wurtzite aluminum nitride, P incorporated on the N sublattice paired with the N vacancy (P$_{\mathrm{N}}$–V$_{\mathrm{N}}$), in the lowest-energy configuration along its migration path | HSE06 (remark: a rival form or path lies close; not checked against measurements) | P$_{min}$ (q = +1, E$_F$ at VBM), lowest principal value of the elastic dipole tensor P$_{ij}$ (P > 0 for expansion): 15.4 eV | intermediate principal value of the elastic dipole tensor (positive = expansive) for charge state +1, Fermi level at the VBM: 15.9 eV | largest elastic dipole eigenvalue at charge +1, Fermi energy at the valence-band maximum (positive if the lattice expands): 22.1 eV
zinc-blende InP (F-43m), interstitial H, in its lowest form at each charge | r²SCAN | P$_{min}$ (q = +1, E$_F$ at VBM), lowest principal value of the elastic dipole tensor P$_{ij}$ (P > 0 for expansion): 5.1 eV | intermediate principal value of the elastic dipole tensor (positive = expansive) for charge state +1, Fermi level at the VBM: 5.1 eV | largest elastic dipole eigenvalue at charge +1, Fermi energy at the valence-band maximum (positive if the lattice expands): 7.8 eV
alpha-alumina, Mg incorporated on the Al sublattice paired with the O vacancy (Mg$_{\mathrm{Al}}$–V$_{\mathrm{O}}$), global-minimum configuration found for each charge state | r²SCAN (remark: not checked against measurements) | P$_{min}$ (q = -1, E$_F$ at VBM), lowest principal value of the elastic dipole tensor P$_{ij}$ (P > 0 for expansion): -1.3 eV | intermediate principal value of the elastic dipole tensor (positive = expansive) for charge state -1, Fermi level at the VBM: 7.2 eV | largest elastic dipole eigenvalue at charge -1, Fermi energy at the valence-band maximum (positive if the lattice expands): 8.9 eV
α-MoSi2 (I4/mmm), Pd on Mo's site | r²SCAN (remark: not checked against measurements) | P$_{min}$, lowest principal value of the elastic dipole tensor P$_{ij}$ (P > 0 for expansion): 0.4 eV | median of the three elastic dipole tensor eigenvalues (positive when the crystal tends to expand): 4.2 eV | maximum eigenvalue of the elastic dipole tensor P$_{ij}$ (positive = expansive): 4.2 eV
4H-silicon carbide, carbon divacancy (V$_{\mathrm{C}}$–V$_{\mathrm{C}}$), global-minimum configuration found for each charge state | DD-r2SCAN (remark: not checked against measurements) | P$_{min}$ (q = +1, E$_F$ at VBM), lowest principal value of the elastic dipole tensor P$_{ij}$ (P > 0 for expansion): -23.7 eV | intermediate principal value of the elastic dipole tensor (positive = expansive) for charge state +1, Fermi level at the VBM: -1.0 eV | largest elastic dipole eigenvalue at charge +1, Fermi energy at the valence-band maximum (positive if the lattice expands): 13.1 eV
HZO (Pc, monoclinic), Al incorporated on the Hf sublattice paired with F incorporated on the O sublattice (Al$_{\mathrm{Hf}}$–F$_{\mathrm{O}}$), atomically ordered alloy, global-minimum geometry for each charge state q | HSE06 (remark: not checked against measurements) | P$_{min}$ (q = -2, E$_F$ at VBM), lowest principal value of the elastic dipole tensor P$_{ij}$ (P > 0 for expansion): 0.8 eV | intermediate principal value of the elastic dipole tensor (positive = expansive) for charge state -2, Fermi level at the VBM: 3.9 eV | largest elastic dipole eigenvalue at charge -2, Fermi energy at the valence-band maximum (positive if the lattice expands): 9.9 eV
monoclinic zirconia, N interstitial defect (N$_{\mathrm{i}}$), global-minimum configuration found for each charge state | r²SCAN (remark: the supercell may bias an open shell's anisotropy; not checked against measurements) | P$_{min}$ (q = +2, E$_F$ at VBM), lowest principal value of the elastic dipole tensor P$_{ij}$ (P > 0 for expansion): 2.7 eV | intermediate principal value of the elastic dipole tensor (positive = expansive) for charge state +2, Fermi level at the VBM: 6.4 eV | largest elastic dipole eigenvalue at charge +2, Fermi energy at the valence-band maximum (positive if the lattice expands): 11.0 eV
hexagonal lanthanum oxide (P$\bar{3}$m1, trigonal), O vacancy (V$_{\mathrm{O}}$), global-minimum configuration found for each charge state | r²SCAN (remark: the supercell may bias an open shell's anisotropy; not checked against measurements) | P$_{min}$ (q = +1, E$_F$ at VBM), lowest principal value of the elastic dipole tensor P$_{ij}$ (P > 0 for expansion): 2.9 eV | intermediate principal value of the elastic dipole tensor (positive = expansive) for charge state +1, Fermi level at the VBM: 3.8 eV | largest elastic dipole eigenvalue at charge +1, Fermi energy at the valence-band maximum (positive if the lattice expands): 3.8 eV